Formula & Symmetry & Case & Method & Result \\
\hline
GdRh4C & P6/mmm & - & PBE+U & a-axis length 5.364 angstrom; unit-cell parameter c 7.338 angstrom \\
Zn$_3$MgTe$_4$ & #186 & in the unit cell of Zn$_3$CdTe$_4$ & PBEsol & orientationally averaged effective hole mass (harmonic average) 0.268 m_0 \\